With DFT (LDA), we obtain for the (11-20) surface of NiCuAl3 (space group R3m) (5.5 Å film) a work function of 4.5 eV.

Calculations on AlAg2Pd2(110) surface (space group I4/mmm, tetragonal) (film 8.2 angstroms in thickness) with HSEsol yield a work function of 4.5 eV.

With TASK, we obtain for the (101) surface of Ta3Mo4 (space group I4/mmm) (9.5 Å film) a work function of 3.0 eV.

Calculations on a film with its surfaces parallel to the (10-11) planes of In4Rh2Ir (~8 Å thick, indexed on the ordered crystal's axes, outermost In replaced by Al) with hybrid DFT (HSE06) yield a work function of 4.2 eV.

Calculations on the (10-10) surface of Ti6BP2 (space group P-62m) (11.3 Å film) with hybrid DFT (HSE06) yield a work function of 3.7 eV.

With r2SCAN+SOC, we obtain for GaRu3Ti2(10-10) surface (space group P-3m1, trigonal) (film 11.1 angstroms in thickness) a work function of 4.1 eV.

With DFT-PBEsol, we obtain for B5PAs2Sb2(010) surface (space group Imm2, orthorhombic) (film 6.9 angstroms in thickness) a work function of 4.8 eV.

Calculations on a film with its surfaces parallel to the (001) planes of Pt3V (t_film ≈ 9 Å, surface ∥ parent {0001}_hex, Rh replacing the outermost Pt) with DFT (r2SCAN) yield a work function of 5.1 eV.

With BLYP, we obtain for the (110) surface of Au7Ag2In2 (space group C2/m) (6.2 Å film) (remark: doubtful: the cells may differ in a second way, such as a distortion that only some of them made, so their differences needn't come from the stated change) a work function of 4.2 eV.

With r2SCAN+rVV10, we obtain for Ni4Sc5Mg(110) surface (space group P4/mmm, tetragonal) (film 4.5 angstroms in thickness) a work function of 3.3 eV.

With r2SCAN+rVV10, we obtain for Al5Ni4Ru(110) surface (space group P4/mmm, tetragonal) (film 8.2 angstroms in thickness) a work function of 4.9 eV.

With DFT-PBEsol, we obtain for the (11-20) surface of Ta2NbVN4 (space group P-6m2) (5.8 Å film) (remark: doubtful) a work function of 4.2 eV.